Computed values

formula & space group & theory & average bond length from Rb to its 8 closest atoms [Å] & average bond length from Cs to its 8 closest atoms [Å] \\
\hline
CsRbAl$_{2}$S$_{4}$ & C2 & r²SCAN & 3.659 & 3.663 \\